DFT results

| formula | symmetry | system | method | remark | result |
|---|---|---|---|---|---|
| hexagonal Au7Cu2 | P-62m, no. 189 | - | r2SCAN+SOC | doubtful | N(E) within ~0.4 eV of EF 0.320 states/eV per atom |
| (100) tetragonal TaPd2Cu surface | I4/mmm, no. 139 | 7.7 Å film | PBEsol | - | N(E) within ~0.2 eV of EF 0.758 states/eV per atom |
| orthorhombic Sc5SbSe4 | Immm, no. 71 | - | MACE-MPA-0 (machine-learned potential) | - | lowest zone-center optical phonon frequency (negative if imaginary) 25.61 cm⁻¹ |
| rhombohedral Fe4CoGa2 | R-3m, no. 166 | - | PET-OMat-S (machine-learned potential) | without LO-TO splitting | highest-frequency Γ mode without LO–TO splitting 268 cm⁻¹ |
| monoclinic Y2C3N6 | C2/m, no. 12 | Cl-on-N substitution (site 3 of 3), 2.78% Cl | HSE06 | - | computed widest band gap in the vicinity of the Fermi level 3.487 eV; computed HOMO-LUMO energy gap ΔEHL 3.487 eV |
| rhombohedral Sb2Se2Te | R3m, no. 160 | Au-on-Sb substitution (next to 6 Se), 1 in 14 | HSE06 | - | computed widest band gap in the vicinity of the Fermi level 0.622 eV; computed HOMO-LUMO energy gap ΔEHL 0.000 eV |
| monoclinic AlNbO4 | - | Se-on-O substitution (site 1 of 4), 1 in 32 | r2SCAN+D3(BJ)-ATM | - | computed widest band gap in the vicinity of the Fermi level 2.779 eV; computed HOMO-LUMO energy gap ΔEHL 2.779 eV |
| LiCl | - | (110) film, about 12 Å thick, with Cu for the outermost Li | HSE06 | - | ionisation energy 7.4 eV |
| tetragonal Ag3Ga2AlSe6 | I-4, no. 82 | Sn-on-Ga substitution (site 2 of 3), 1 in 4 | r2SCAN+D3(BJ) | doubtful: the moment doesn't fit the electron count, so bands are partly filled on this k-mesh | total spin moment per cell 0.750 μB; maximum site-projected spin moment 0.116 μB |
| In2TeSe | - | sheet | PBEsol | doubtful | electron affinity (EA) 4.5 eV |
| tetragonal Ru4FeIr4 | I4/mmm, no. 139 | - | PET-OMat-S (machine-learned potential) | - | formation energy 0.0 eV/atom |
| monoclinic Bi4SeTe5 | C2/m, no. 12 | - | PBEsol | - | GH 15.44 GPa; polycrystalline Young's modulus (Hill) 38.97 GPa; Voigt-Reuss-Hill Poisson ratio ν_VRH 0.262; speed of sound (longitudinal, polycrystalline) 2.515 km/s; transverse acoustic velocity vT in polycrystalline form 1.428 km/s; elastic Debye temperature θD 145.8 K |
| monoclinic Si2C3 | Cm, no. 8 | neutral vacancy on the C sublattice (site 3 of 6), 50-atom cell, Si-rich | rVV10 | doubtful: it includes the strain energy of another functional's geometry | defect formation enthalpy ΔHf 3.7 eV |
| monazite-type LaCrO4 | - | - | PBEsol | - | N(E) within ~0.4 eV of EF 0.424 states/eV per atom; spin polarization P close to the Fermi level 97.83 %; maximum site-projected spin moment 0.765 μB |
| tetragonal YbNi2P2 | I4/mmm, no. 139 | - | r2SCAN+rVV10 | - | N(E) within ~0.2 eV of EF 0.779 states/eV per atom |
| Ir3PtNi4Si8 | Pm | neutral Ni vacancy (site 4 of 4), 32-atom cell | PBEsol | - | N(E) within ~0.4 eV of EF 0.254 states/eV per atom |